Calculated properties

ωB97M-V/SMD//B3LYP-D4 with no outer waters gives aqueous [Au(C2H3O2)(OH)(H2O)2]⁺ (square planar, singlet, ligand bound by 1 carboxyl O; ligand, in any protonation state: acetate) an Au–ligand Wiberg bond order (carboxyl O donor) of 0.47, a Wiberg index W_Au–OH of 0.59, a minimum Au–water Wiberg bond order of 0.30 and a largest Au–O(water) Wiberg bond index of 0.31.